## monoclinic AgGaSeTe (Cc), under biaxial strain of +2.4% in the (001) plane, other dimensions fixed
HSE06@PBE results
calculated min. direct gap: 0.974 eV

## monoclinic MgZn5O6 (Cm), under biaxial strain of +1.6% in the (001) plane, other dimensions fixed
GGA-PBE results
calculated min. direct gap: 1.010 eV

## MnSeO4 (Cmcm), spins alternating (001) planes
HSE results
calculated min. direct gap: 3.716 eV
highest spin magnetic moment among all atomic sites: 4.583 μ_B
experiment: MnSeO4 (α, NiSO4 type, Cmcm): ordered moment 4.76 μB (for Mn, 5 K, neutron diffraction)

## anti-Ruddlesden–Popper Ba4As2O (I4/mmm)
HSE06@PBE results
calculated min. direct gap: 1.266 eV

## marcasite-type RuAs2
HSE results
calculated min. direct gap: 1.417 eV

## Sr2BiTaO6 (I4/m), on the lattice of Ca2BiTaO6
GGA-PBEsol results
calculated min. direct gap: 2.419 eV

## rock-salt MgSe
GLLB-SC results
calculated min. direct gap: 4.594 eV
experiment: MgSe (zincblende, F-43m): band gap 4.0 eV

## TiSiO4 (Cmmm), -1% biaxial strain in the (001) plane
HSE results
calculated min. direct gap: 2.609 eV